First-principles data

CCC* → C2* + C* on O/Ru(101̄5) (O precoverage = 14.8 nm⁻²), slab cell with a surface area of 1.35 nm² | optB88-vdW//rev-vdW-DF2 (remark: the same calculation in rev-vdW-DF2 missed its lab check on clean surfaces' barriers; the surface itself rearranges; the layer rearranges into a higher form than its reference, and a lower one may exist; the search may have missed a lower arrangement of the layer; only an estimate, as no saddle converged) | activation barrier from the adsorbed reactant 0.70 eV | reverse activation barrier from the separately adsorbed products 1.03 eV | energy of the transition state less that on the clean surface, both relative to the gas 2.91 eV
(101) face of α-cristobalite (SiO₂) bearing 4.9 single silanols (≡Si–OH) per square nanometre, reaction O-SiH2Me* + H2O → O-SiHMe(OH)* + H2 (co-reactant's ligand exchange; following O-H* + SiH3Me → O-SiH2Me* + H2; the grafted Si is bonded to one O of the surface), A_cell = 1.63 nm² | transition-state theory on RPBE//r2SCAN+rVV10 (remark: r2SCAN+rVV10 missed its lab check on barriers) | log10 of the rate constant of crossing the barrier in s⁻¹ (from the adsorbed state, 300 °C) -1.5 | log10 of the rate constant of crossing the barrier in s⁻¹ (from the adsorbed state, 400 °C) 0.2
Si(110), with one H on each top Si atom, one impact of a neutral 25 eV Ar atom, incident along the normal, on a line that passes 1.30 Å from H 1.2 Å above the top and 1.31 Å from Si at the top, slab at 0 K, depths below the host's highest atom, negative above it | r2SCAN molecular dynamics (remark: one trajectory, not a mean) | gain in potential energy (at 365.3 fs) 12.13 eV | gain in potential energy (at 406.2 fs) 12.03 eV
Ru₂Al₃ [I4/mmm], Ru randomly substituted for Al, 10% Al-site defects, equivalent to 6.0 in every 100 lattice sites, spins initialized ferromagnetically | PBEsol | root-mean-square displacement of the atoms from their lattice sites 0.09 Å | largest principal strain against the perfect crystal at equal volume (in any cell, uncertain by up to 2 points) 2.1 %
bare RuAl(110), surface Ru atom (bonded to 6 Al and 4 Ru, and to O of the adsorbate; level with the adsorbate-free surface's top heavy atom) beside intact adsorbed phenol, coverage 1.00 per nm² | r2SCAN ΔSCF on r2SCAN+rVV10 geometries (remark: its lab check passed, but had no case like this; its calibration, in a metal, may not carry over) | core-level Ru 3d5/2 binding energy (from the Fermi level, calibrated to one measured line) 278.60 eV
monoclinic zirconia [P2₁/c], nearest-neighbor F(O)–Sc(Zr) pair, charge +1, spin 1/2, on the O site with 3 Zr at a mean 2.09 Å, about C1 symmetry, nucleus: O with 3 Zr at 2.04 to 2.22 Å, 2.69 Å from the atom with the most spin | HSE06 | isotropic ¹⁷O hyperfine coupling a -11.7 MHz | axial ¹⁷O hyperfine coupling b (A∥ = a + 2b) -11.0 MHz | quadrupole coupling eQVzz/h of ¹⁷O -1.59 MHz | field-gradient asymmetry η 0.72 | net spin on the atom (in its Voronoi cell) 0.063 electrons | net s spin on the atom (in its PAW sphere) 0.002 electrons
H-terminated Ge(110) (one H per surface Ge atom), etch step (*Ge)GeH3 → *GeH + GeH2(g) (GeH2 leaving; once the site has reacted with 2 H2), A_cell = 1.36 nm² | r2SCAN+rVV10 (remark: may include the relief of strain in an etched pit) | zero-point correction to the reaction energy (to the separated products) -0.16 eV
gaseous ScCl3(AsH3), name: (arsine)trichloroscandium | G0W0@ωB97X-D3(BJ)//ωB97X-D3(BJ) (remark: not checked against measurements) | binding energy of occupied level 7 (counted from the highest, with levels of like energy grouped) 22.4 eV | binding energy of occupied level 8 (counted from the highest, with levels of like energy grouped) 23.9 eV
8-formula-unit perovskite SrHfO₃ supercell with 1 La_Sr and 1 K_Sr, most favorable arrangement found, cell and ions relaxed, space group Pm, pseudo-cubic axes with a ≤ b ≤ c, monodomain fixed-strain response at 0 K | r2SCAN+rVV10 with PBEsol's Born charges and ε∞ (remark: not checked against measurements) | permittivity between fields of ±1 MV/cm (along b) 28.7 | polarization induced by 1 MV/cm (along b, in the stiffer sense) 2.45 μC/cm² | energy density stored at 1 MV/cm (along b, in the stiffer sense) 1.22 J/cm³ | polarization induced by 1 MV/cm (along b, in the softer sense) 2.46 μC/cm² | energy density stored at 1 MV/cm (along b, in the softer sense) 1.23 J/cm³
baddeleyite-type hafnium oxide, nearest-neighbor C(O)–Zr(Hf) pair, charge +1, spin 1/2, on the O site with 3 Hf at a mean 2.08 Å, about C1 symmetry, nucleus: Hf with 7 O at 2.04 to 2.24 Å, 3.14 Å from the atom with the most spin | r2SCAN on HSE06 geometries (remark: the isotropic part lacks core polarization) | isotropic ¹⁷⁷Hf hyperfine coupling a 28.0 MHz | axial ¹⁷⁷Hf hyperfine coupling b (A∥ = a + 2b) 1.76 MHz
F-43m AlP host with beryllium incorporated at 3.12% of the aluminum lattice positions (7.6×10²⁰ cm⁻³), neutral dopants in a periodic supercell, undoped r2SCAN lattice parameters, without SOC | HSE06 on r2SCAN geometries (remark: not checked against measurements) | dopant scattering potential for holes (rms matrix element times cell volume, between states 0.57 Å⁻¹ apart and 0.15 eV from the band edge) 31 eV Å³
initially bare cubic TaN(100), after replacing 1.3 N per nm² by 2 O each, removal of one surface atom as NO(g), 0.77 nm² cell | RPBE//r2SCAN+rVV10 (remark: not checked against measurements; a rebuilt layer, which a real surface needn't reach; an upper bound; r2SCAN+rVV10's magnetism here may be an artefact; the starting surface has a lower form) | removal energy (at the easiest site found, with any ligands taken from the surface) 7.74 eV